Simulation summary

Compound, Case, Method, Remark, Result
the reaction cyclo[C(CH2CH3)CH2CHCHCHCH]* → PhEt* + H* on Ru(0001), PhEt: ethylbenzene, rev-vdW-DF2, -, C-H separation at the saddle point for the dissociating bond 1.66 Å; magnitude of the imaginary frequency at the transition state in the rigid-slab approximation 849 1/cm; net Bader charge of the adsorbate at the transition state -0.40 e; ΔE_ZPE‡ for the forward reaction -0.12 eV
"SiMe3(OMe) adsorbed on hydroxylated α-Al2O3(0001), with 15.3 bridging OH per nm²", 0.73 intact molecules per nm², r2SCAN+rVV10, not checked against measurements, "energy of adsorption, negative when adsorption is favorable -0.74 eV"
F_O defect in amorphous InGaZnO₄ with a low mass density of 5.53 g cm⁻³, "parent site O, CN = 4: Ga 1.91 Å, Zn 2.01 Å, Zn 2.03 Å, Zn 2.19 Å, Fermi level: CBM, references: ½F₂, ½O₂", r2SCAN, a learned potential made the glass; not checked against measurements; one site in one model, E^f (q = +1) -1.28 eV
bare W(110) vs. a-SiO₂ (4.1 OH/nm²), "initial uptake of triethylaluminium after the inhibitor (dimethylamino)trimethylsilane (100 Pa; a full layer wherever it stays), under 10 Pa of precursor", transition-state theory on rev-vdW-DF2//r2SCAN+rVV10 (no better than guessing on published processes), "this method missed its lab check on sticking probabilities; first steps on ideal surfaces, not a film's selectivity; one patch of a glass that a learned potential made; the slab has a lower form; this approach missed its lab check on selectivity; uptake on SiO2 may be too high; uptake on W(110) is rough", log10 of the W(110)/SiO₂ uptake rate ratio at 150 °C 13.2